{"compound": "polar orthorhombic (Pca21) HfO2 with Al on 6.25% of the cation sites, compensating vacancies on 1.56% of the O sites and uncompensated vacancies on 3.12% of the O sites", "system": "stress-free, one quasi-random Hf30Al2O61 cell, single domain, axis 1 the long one and 3 along the polarization as counted from fluorite", "method": "HSE06", "remark": "not checked against measurements", "elastic constant C11 [GPa]": 354, "elastic constant C22 [GPa]": 395, "elastic constant C33 [GPa]": 398, "elastic constant C23 [GPa]": 133, "elastic constant C13 [GPa]": 107, "elastic constant C12 [GPa]": 137}
{"compound": "polar orthorhombic (Pca21) HfO2", "system": "(011) film at +1% biaxial strain, single domain, axis 1 the long one and 3 along the polarization as counted from fluorite", "method": "r²SCAN", "remark": "not checked against measurements", "elastic constant C11 [GPa]": 335, "elastic constant C22 [GPa]": 401, "elastic constant C33 [GPa]": 398, "elastic constant C23 [GPa]": 124, "elastic constant C13 [GPa]": 89, "elastic constant C12 [GPa]": 124}
{"compound": "polar orthorhombic (Pca21) HfO2 with Ti on 6.25% of the cation sites", "system": "(001) film at 0% biaxial strain, one quasi-random Hf30Ti2O64 cell, single domain, axis 1 the long one and 3 along the polarization as counted from fluorite", "method": "LDA", "remark": "not checked against measurements", "elastic constant C11 [GPa]": 416, "elastic constant C22 [GPa]": 414, "elastic constant C33 [GPa]": 400, "elastic constant C23 [GPa]": 137, "elastic constant C13 [GPa]": 126, "elastic constant C12 [GPa]": 164}
{"compound": "wurtzite AlN with Li on 2.08% of the cation sites and Ti on 4.17% of the cation sites", "system": "stress-free, one quasi-random Al45Ti2LiN48 cell, single domain", "method": "HSE06", "remark": "not checked against measurements", "elastic constant C11 [GPa]": 387, "elastic constant C12 [GPa]": 140, "elastic constant C13 [GPa]": 113, "elastic constant C33 [GPa]": 345, "elastic constant C44 [GPa]": 118}
{"compound": "polar orthorhombic Hf0.75Zr0.25O2 (space group 29) with cation-site Ba at 3.12% and compensating O vacancies on 1.56% of the O sublattice", "system": "fully relaxed, one Hf23Zr8BaO63 special quasirandom structure (SQS), single-domain, x_1 along the long axis and x_3 along P, with P referenced to fluorite", "method": "HSE06", "remark": "not checked against measurements", "elastic constant C11 [GPa]": 350, "elastic constant C22 [GPa]": 380, "elastic constant C33 [GPa]": 383, "elastic constant C23 [GPa]": 121, "elastic constant C13 [GPa]": 99, "elastic constant C12 [GPa]": 129}
{"compound": "polar orthorhombic ZrO2 (space group 29) with cation-site Sm at 18.8% and compensating O vacancies on 4.69% of the O sublattice", "system": "fully relaxed, one Zr26Sm6O61 special quasirandom structure (SQS), single-domain, x_1 along the long axis and x_3 along P, with P referenced to fluorite", "method": "PBEsol", "remark": "not checked against measurements; the polar phase is strongly distorted", "elastic constant C11 [GPa]": 297, "elastic constant C22 [GPa]": 357, "elastic constant C33 [GPa]": 348, "elastic constant C23 [GPa]": 128, "elastic constant C13 [GPa]": 94, "elastic constant C12 [GPa]": 121}
{"compound": "wurtzite AlN alloyed with Sr and Ge at 12.5% and 12.5% of the cation sites, respectively", "system": "cell and ions relaxed to zero stress, one Al36Sr6Ge6N48 SQS cell, single ferroelectric domain", "method": "PBEsol", "remark": "not checked against measurements", "elastic constant C11 [GPa]": 283, "elastic constant C12 [GPa]": 122, "elastic constant C13 [GPa]": 97, "elastic constant C33 [GPa]": 289, "elastic constant C44 [GPa]": 81}
{"compound": "polar orthorhombic (Pca21) Hf0.5Zr0.5O2 with Ca on 6.25% of the cation sites and W on 6.25% of the cation sites", "system": "stress-free, one quasi-random Hf14Zr14Ca2W2O64 cell, single domain, axis 1 the long one and 3 along the polarization as counted from fluorite", "method": "LDA", "remark": "not checked against measurements", "elastic constant C11 [GPa]": 383, "elastic constant C22 [GPa]": 383, "elastic constant C33 [GPa]": 366, "elastic constant C23 [GPa]": 131, "elastic constant C13 [GPa]": 125, "elastic constant C12 [GPa]": 156}
{"compound": "polar orthorhombic (Pca21) ZrO2 with Si on 6.25% of the cation sites", "system": "(001) film, -3% biaxial strain, Zr30Si2O64 SQS cell, single domain, axis 1 = long axis, axis 3 ∥ P (fluorite reference)", "method": "PBEsol", "remark": "not checked against measurements", "elastic constant C11 [GPa]": 426, "elastic constant C22 [GPa]": 351, "elastic constant C33 [GPa]": 343, "elastic constant C23 [GPa]": 153, "elastic constant C13 [GPa]": 134, "elastic constant C12 [GPa]": 199}
{"compound": "wurtzite AlN alloyed with Zn and Zr at 8.33% and 8.33% of the cation sites, respectively", "system": "cell and ions relaxed to zero stress, one Al40Zn4Zr4N48 SQS cell, single ferroelectric domain", "method": "LDA", "remark": "not checked against measurements", "elastic constant C11 [GPa]": 351, "elastic constant C12 [GPa]": 148, "elastic constant C13 [GPa]": 122, "elastic constant C33 [GPa]": 310, "elastic constant C44 [GPa]": 99}
{"compound": "Sc- and F-doped o-HfO2 (Pca2₁), Sc on 12.5% of cation sites and F on 6.25% of anion sites", "system": "fully relaxed, one Hf28Sc4O60F4 special quasirandom structure (SQS), single-domain, x_1 along the long axis and x_3 along P, with P referenced to fluorite", "method": "HSE06", "remark": "not checked against measurements", "elastic constant C11 [GPa]": 360, "elastic constant C22 [GPa]": 398, "elastic constant C33 [GPa]": 399, "elastic constant C23 [GPa]": 127, "elastic constant C13 [GPa]": 96, "elastic constant C12 [GPa]": 134}
{"compound": "wurtzite AlN alloyed with Zn and Ti at 8.33% and 8.33% of the cation sites, respectively", "system": "(0001) film, +1% biaxial strain, one Al40Zn4Ti4N48 SQS, single-domain", "method": "PBEsol", "remark": "not checked against measurements", "elastic constant C11 [GPa]": 333, "elastic constant C12 [GPa]": 129, "elastic constant C13 [GPa]": 114, "elastic constant C33 [GPa]": 276, "elastic constant C44 [GPa]": 104}